Calculated properties

BaCeN₂ (R3̄m) / PBE / net moment 0.00 μB per atom
LiSrWF₈ (I4̄) / r²SCAN+U / energy of formation -3.27 eV per atom
YbOCl (P4/nmm) / r2SCAN / volume 17.3 Å³ per atom
Ba₄NI₄Cl (I222) / r²SCAN+rVV10 / energy of formation -1.96 eV per atom
RbIrS₂ (R3̄m) / PBE / energy of formation -0.67 eV per atom
Li₂Fe₂(SO₄)₂F₃ (R3) / r²SCAN+U / energy of formation -2.04 eV per atom
NaPF₆ (P6₃/m) / r2SCAN / energy of formation -2.95 eV per atom
ReMn₃C (P4/mmm) / r2SCAN / net moment 0.43 μB per atom
Na₃LaBr₆ (R3) / r²SCAN+rVV10 / energy of formation -1.95 eV per atom
Mo2ReSi6 (I4/mmm) / r2SCAN / density 7.62 g/cm³ / energy above competing phases 58 meV/atom / cohesive energy 5.59 eV/atom / states at Fermi level 0.25 per eV per atom
Pb₃I₅Br (P1̄) / PBE / volume 68.0 Å³ per atom
Ni₂SbTe₂ (P6₃/mmc) / PBE / density 7.57 g/cm³ / energy above competing phases -28 meV/atom / cohesive energy 3.67 eV/atom / states at Fermi level 0.52 per eV per atom
Cs₄FeCr₃O₈ (P4̄) / r²SCAN+U / volume 18.5 Å³ per atom
LiMnAs (P4₂/mmc) / r2SCAN / energy of formation -0.65 eV per atom
RbInMo2O8 (P-3m1) / r2SCAN / bulk modulus 32 GPa
CaMg₂FeH₈ (P3̄m1), start: r²SCAN / G0W0 from r²SCAN / least direct gap by G0W0 from r2SCAN 3.62 eV / excess of the least direct gap over the band gap by G0W0 from r2SCAN 0.10 eV
TiBH (P63/mmc) / PBE / net moment 0.00 μB per atom
Rb10Cd3O8 (Cm) / r2SCAN / density 4.70 g/cm³ / cohesive energy 2.74 eV/atom
Li6Mn5O8 (C2) / r2SCAN / theoretical band gap 1.70 eV
PaNiOs (Imma) / r2SCAN / volume 16.3 Å³ per atom
CsCr₂OF₅ (I4₁md) / PBE / energy of formation -2.57 eV per atom
Na₂MgSi₅O₁₂ (C2) / r2SCAN / density 3.32 g/cm³ / energy above competing phases 31 meV/atom / cohesive energy 5.93 eV/atom
CaGaSi (P6₃/mmc) / r2SCAN / energy of formation -0.54 eV per atom
NaLiCo₂N₂ (P4̄m2) / r2SCAN / net moment 0.00 μB per atom
AcTaO₄ (C2/c) / r2SCAN / energy of formation -3.51 eV per atom
KNb₄O₆ (P4/mmm) / r2SCAN / density 5.93 g/cm³ / energy above competing phases -12 meV/atom / cohesive energy 6.45 eV/atom / states at Fermi level 0.26 per eV per atom
BaCoSiO₄ (Pm) / r²SCAN+U / density 4.52 g/cm³
Co2AlSi (Fm-3m) / r2SCAN / energy of formation -0.52 eV per atom
NaHS (Ama2) / r2SCAN / volume 22.0 Å³ per atom
LuPtI (R3̄m) / HSE06 / theoretical band gap 0.65 eV
Na4FeO2F3 (R-3m) / r²SCAN+U / theoretical band gap 2.00 eV
Ac₂AgIn (Fm3̄m) / r2SCAN / volume 33.2 Å³ per atom